DFT results

Formula, Symmetry, Case, Theory, Remark, Result
GeSc2Se(10-10) surface, "R-3m, no. 166", film thickness 6.6 Å, BEEF-vdW, -, E_vac − EF 4.02 eV
CsHSe, P21/m, "(100) surface, 9.5 Å film", HSE06, -, film thickness t from the outermost nuclear positions 7.097 Å; closest atom–atom distance 1.470 Å
As3Nb7P5Ta, "C2, no. 5", "neutral Nb-on-As antisite defect (next to 6 Nb), 32-atom host supercell, chemical potentials taken from the elemental phases", SOGGA, doubtful: it includes the strain energy of another functional's geometry, defect formation enthalpy ΔHf 4.30 eV
Cs2PdSeTe, "Imm2, no. 44", "neutral Pd-on-Te antisite defect, calculated in a cell of 35 atoms", r2SCANh, -, calculated largest Eg near the Fermi energy 1.579 eV; calculated E_LUMO − E_HOMO 1.579 eV
Cs2F4V, "I4/mmm, no. 139", -, vdW-DF-C09, not the ground state, highest spin magnetic moment among all atomic sites 2.705 Bohr magnetons
NiSe6V2, "C2/m, no. 12", "sheet, 2 ML", r2SCAN+D3(BJ), -, E_vac − EF 5.30 eV
Cl2Cs2F4Ti, "C2/m, no. 12", -, LDA, doubtful, directionally averaged hole effective mass (harmonic mean) 3.781 m₀
Cu2Hf(11-20) surface, "P6/mmm, no. 191", film thickness 12.7 Å, PBEsol, -, surface energy per unit area 2.24 J/m²